Computed values

Calculations on Au3Nb12Pt [Pmmm] with r2SCAN yield a shortest Nb–Nb distance of 2.53 Å, a distance between the nearest niobium and platinum atoms of 2.89 Å and a distance between the nearest niobium and gold atoms of 2.91 Å.

Calculations on Sc4Ru3Ag [P4/mmm] with r2SCAN yield a computed electronic band gap of 0.00 eV.

With r2SCAN, we obtain for As4La2MnPt3 [P-4m2] a distance between the nearest platinum and arsenic atoms of 2.51 Å, a distance between the nearest manganese and arsenic atoms of 2.59 Å and a distance between the nearest lanthanum and arsenic atoms of 3.31 Å.

With r2SCAN, we obtain for Ir2LaScZr [I-4m2] an orbital-resolved DOS at EF for La 5d (eV⁻¹ per La atom) of 1.28, an orbital-resolved DOS at EF for La 4f (eV⁻¹ per La atom) of 0.10, an orbital-resolved DOS at EF for Sc 3d (eV⁻¹ per Sc atom) of 0.67, an orbital-resolved DOS at EF for Zr 4d (eV⁻¹ per Zr atom) of 1.06 and an orbital-resolved DOS at EF for Ir 5d (eV⁻¹ per Ir atom) of 0.21.

Calculations on AgSnTb [P63mc] with r2SCAN yield an interband imaginary permittivity ε″ at 3 eV of 13 and an interband imaginary permittivity ε″ at 5 eV of 8.6.

Calculations on Fr4NpF10 [I4/m] with r2SCAN+U yield a neptunium site moment of 1.01 μ_B.

Calculations on CoFeNi2 [Cmmm] with r2SCAN yield a heat of formation of -0.08 eV atom⁻¹.

With r2SCAN+rVV10, we obtain for As2Cs2S6U [C2/m] a Cs 5p electron count per atom (filled states) of 6.0, an occupied Cs 5p band center relative to the valence band maximum of -7.51 eV, a U 6d electron count per atom (filled states) of 2.9, a U 5f electron count per atom (filled states) of 2.8, an occupied U 5f band center relative to the valence band maximum of -1.20 eV and an As 4s electron count per atom (filled states) of 1.7.